Task: estimate the HSE06 on r2SCAN geometries result for a Ga atom (neighbours O at 1.84, 1.89, 1.92, 2.06 and 2.09 Å; nearest metal Ga at 2.88 Å; 2.98 Å from the defect) at an O vacancy (charge +1; the missing O was bonded to 4 Ga; nearest metals Ga at 1.8 Å, Ga at 2.0 Å, Ga at 2.2 Å, Ga at 2.4 Å and Ga at 3.0 Å) in amorphous Ga-Zn-O with Ga:Zn = 5:1 (remark: not checked against measurements; a learned potential made the glass; this method's Ga and In couplings were 30 to 70% too small in two measured radicals; the isotropic part lacks core polarization; this form is never the stable one in HSE06).
Answer: A_iso(⁶⁹Ga) 111 MHz, ⁶⁹Ga hyperfine tensor principal component with the smallest absolute value 107 MHz, ⁶⁹Ga hyperfine tensor eigenvalue of second-largest magnitude 107 MHz and ⁶⁹Ga hyperfine principal value (largest in magnitude) 117 MHz

Q: What does r²SCAN give for a Ga atom (neighbours O at 1.78, 1.79 and 1.94 Å; nearest metal Ga at 2.70 Å; 1.83 Å from the defect) with the most spin in its sphere at an O vacancy with one H 2.1 Å away (charge 0; as H on metal; the missing O was bonded to 3 Ga; the metals nearest to the vacant site are Ga at 1.1 Å, Ga at 1.8 Å, Ga at 3.0 Å, Ga at 3.5 Å and Ga at 3.7 Å) in amorphous Ga2O3 (remark: not checked against measurements; a learned potential made the glass; this method's Ga and In couplings were 30 to 70% too small in two measured radicals; the isotropic part lacks core polarization; this form is never the stable one in HSE06)?
A: The A_iso(⁶⁹Ga) is 980 MHz, the ⁶⁹Ga hyperfine tensor principal component with the smallest absolute value is 917 MHz, the ⁶⁹Ga hyperfine tensor eigenvalue of second-largest magnitude is 927 MHz and the ⁶⁹Ga hyperfine principal value (largest in magnitude) is 1097 MHz.

Q: What does HSE06 on r2SCAN geometries give for a Ga atom (neighbours O at 1.82, 1.83 and 1.84 Å; H at 1.70 Å; nearest metal Zn at 3.03 Å; 1.7 Å from the defect) at an O vacancy holding one H (charge 0; as H on metal; the missing O was bonded to 2 Ga and 1 Zn; nearest metals Zn at 1.6 Å, Ga at 1.9 Å, Ga at 2.1 Å, Zn at 3.1 Å and Zn at 3.5 Å) in amorphous Ga-Zn-O with Ga:Zn = 1:2 (remark: not checked against measurements; a learned potential made the glass; this method's Ga and In couplings were 30 to 70% too small in two measured radicals; the isotropic part lacks core polarization; this form is never the stable one in HSE06)?
A: The A_iso(⁶⁹Ga) is 112 MHz, the ⁶⁹Ga hyperfine tensor principal component with the smallest absolute value is 103 MHz, the ⁶⁹Ga hyperfine tensor eigenvalue of second-largest magnitude is 105 MHz and the ⁶⁹Ga hyperfine principal value (largest in magnitude) is 127 MHz.

Task: estimate the HSE06 on r2SCAN geometries result for a Ga atom (neighbours O at 1.81, 1.83, 1.84 and 1.89 Å; nearest metal Ga at 3.01 Å; 4.98 Å from the defect) at an O vacancy holding one H (charge 0; as H on metal; the missing O was bonded to 2 Ga and 1 Zn; nearest metals Ga at 1.7 Å, Ga at 1.9 Å, Zn at 2.0 Å, Zn at 3.1 Å and Ga at 3.3 Å) in amorphous Ga-Zn oxide (Ga:Zn = 2:1) (remark: not checked against measurements; a learned potential made the glass; it may ionize in a larger cell; this method's Ga and In couplings were 30 to 70% too small in two measured radicals; the isotropic part lacks core polarization; this form is never the stable one in HSE06).
Answer: A_iso(⁶⁹Ga) 157 MHz, ⁶⁹Ga hyperfine tensor principal component with the smallest absolute value 153 MHz, ⁶⁹Ga hyperfine tensor eigenvalue of second-largest magnitude 153 MHz and ⁶⁹Ga hyperfine principal value (largest in magnitude) 165 MHz

Task: estimate the HSE06 on r2SCAN geometries result for a Ga atom (neighbours O at 1.80, 1.85 and 1.93 Å; nearest metal In at 2.99 Å; 1.68 Å from the defect) with the most spin in its sphere at an O vacancy with one H 2.3 Å away (charge 0; as H on metal; the missing O was bonded to 2 In and 1 Ga; the metals nearest to the vacant site are Ga at 1.7 Å, In at 1.8 Å, In at 2.5 Å, Ga at 2.9 Å and Zn at 3.1 Å) in amorphous indium gallium zinc oxide with an atomic ratio of In:Ga:Zn = 2:3:1 (remark: not checked against measurements; a learned potential made the glass; this method's Ga and In couplings were 30 to 70% too small in two measured radicals; the isotropic part lacks core polarization; this form is never the stable one in HSE06).
Answer: A_iso(⁶⁹Ga) 860 MHz, ⁶⁹Ga hyperfine tensor principal component with the smallest absolute value 816 MHz, ⁶⁹Ga hyperfine tensor eigenvalue of second-largest magnitude 818 MHz and ⁶⁹Ga hyperfine principal value (largest in magnitude) 945 MHz